Computed values

Q: What does r2SCAN meta-GGA give for CaMn2As2 (P-3m1) (600 K)?
A: The lattice thermal conductivity κ_L in the a direction is 3.6 W/m·K, the lattice contribution to the b-axis thermal conductivity is 3.6 W/m·K and the c-axis phonon thermal conductivity k_ph is 2.6 W/m·K.

Task: estimate the r2SCAN meta-GGA result for ordered Hf0.5Zr0.5O2 (I41md) (300 K).
Answer: lattice thermal conductivity κ_L in the a direction 3.1 W/m·K, lattice contribution to the b-axis thermal conductivity 3.1 W/m·K and c-axis phonon thermal conductivity k_ph 2.9 W/m·K